DFT results

bixbyite Y₂O₃, defect pair of yttrium-site germanium and yttrium-site silicon, charge +2, on the Y site with 6 O at 2.25 to 2.33 Å, atom: Si with 4 O at 1.66 to 1.69 Å, part of the defect by DFT (r2SCAN) → ground-state Bader charge of Si 3.18 e